[PBEsol] β-Ti3Au, silver incorporated on the gold sublattice, substituted fraction x = 1/8: substitution energy = 1.48 eV
[r2SCAN] Mg3GaAlO6 (space group R3m), F substituting for O (site 4 of 6), 1 in 24 (remark: doubtful: it includes the strain energy of another functional's geometry): substitution energy = 2.32 eV
[r2SCAN+D3(BJ)+SOC] NbMoS4 (space group P-6m2, no. 187), tungsten incorporated on the niobium sublattice, 1-in-4 doping, with +3% equibiaxial strain parallel to (0001): substitution energy = 0.96 eV
[PET-OMat-S+D3(BJ) (machine-learned potential)] Ca2SrMgSi2 (space group P21/c), Ti substituting for Ca (8-fold site), 1 in 8: substitution energy = 1.47 eV